First-principles data

crystal; symmetry; case; functional; remark; result
Cu3InSn3Bi; Pmm2; at 3 GPa; PBEsol; doubtful: the k-mesh, or the interpolation on it, may be too coarse; density of states within about 0.2 eV of the Fermi level 0.352 states/eV per atom
Pd5Sn; Pmmn; -; PET-OMAD-S (machine-learned potential); without LO-TO splitting; highest zone-center phonon frequency 210 cm-1
Co2Ni2AgAl5; P2/m, monoclinic; lattice fixed to that of Co2Ni2CuAl5; r²SCAN; -; "mean distance to the nearest neighbour 2.436 Å; mean distance from the Ag site to its 14 nearest neighbours 2.716 Å"
V3IrN; Pm-3m, cubic; lattice fixed to that of Fe3IrN; PBEsol; -; "mean distance to the nearest neighbour 2.040 Å; mean distance from the V site to its 2 nearest neighbours 1.883 Å"
TiSn2TaO6; Fm-3m, cubic; -; SevenNet-0 (machine-learned potential); -; lowest optical phonon at the zone centre (negative if imaginary) -134.2 cm⁻¹
BaSrMnO4; I4mm; -; PBEsol+U; -; net magnetic moment 0.00 μB/atom
PbNb2S6; P-31m, trigonal; -; SevenNet-l3i5 (machine-learned potential); -; "shear modulus (Hill average) 12.15 GPa; Young's modulus (Hill average) 32.29 GPa; elastic constant C11 72.35 GPa; elastic constant C12 42.41 GPa; elastic constant C13 18.08 GPa; elastic constant C33 28.27 GPa"
MgZrO3; R-3c, rhombohedral; -; r²SCANh; -; computed smallest direct gap 5.639 eV